First-principles data

Task: estimate the DFT (r2SCAN) result for Zn17NbZr (No. 160).
Answer: abs(CQ) for Nb 21.3 MHz and highest nuclear quadrupole resonance frequency of niobium 3.55 MHz

Q: What does DFT (r2SCAN) give for Ir2TiZr2 (No. 71)?
A: The abs(CQ) for Ti is 51.8 MHz and the highest nuclear quadrupole resonance frequency of titanium is 10.7 MHz.